Task: estimate the PBEsol on HSE06 geometries result for gold at a substitutional site (AuC) in diamond (carbon) (charge +1, spin 1, about C3v symmetry, nucleus: C with 4 C at 1.49 to 1.57 Å, 2.6 Å from the atom with the most spin, mean of 6 alike).
Answer: isotropic ¹³C hyperfine coupling a -3.11 MHz, axial ¹³C hyperfine coupling b (A∥ = a + 2b) 0.95 MHz and net spin on the atom (in its Voronoi cell) 0.019 electrons

Task: estimate the r²SCAN result for an In atom (neighbours O at 2.14, 2.15, 2.21, 2.26, 2.27 and 2.31 Å; nearest metal Ga at 3.21 Å; 4.72 Å from the defect) at an O vacancy holding one H (charge 0; as H on metal; the missing O was bonded to 3 In; nearest metals In at 2.0 Å, In at 2.1 Å, In at 2.1 Å, Ga at 3.5 Å and In at 3.8 Å) in amorphous 3:1:1 indium-gallium-zinc oxide (remark: a learned potential made the glass; it may ionize in a larger cell; this form is never the stable one in HSE06).
Answer: net s spin on the atom (in its PAW sphere) 0.004 electrons, net p spin on the atom (in its PAW sphere) 0.001 electrons and net d spin on the atom (in its PAW sphere) 0.001 electrons